Computed values

r2SCAN+rVV10 run on ordered In₀.₇₅Al₀.₂₅As in P4̄3m, Y at the In position (Y_In), ordered phase of the alloy finished: net atomic charge of Y from Bader analysis, defect charge state 0 = 1.82 e
r2SCAN+rVV10 run on clean (111) surface of bixbyite Y₂O₃, top Y atom (originally bonded to 5 O) carrying 1 acac (the surface has 1 H on its O atoms), surface unit cell of 1.94 nm² (remark: a state may be metastable) finished: Bader partial charge on the yttrium atom = 2.21 e, Q_Bader(ligands, total) = -0.88 e, outward displacement of the Y atom = 0.02 Å, shortest Y–surface bond length = 2.19 Å, remaining surface coordination of the Y atom, ligands excluded = 5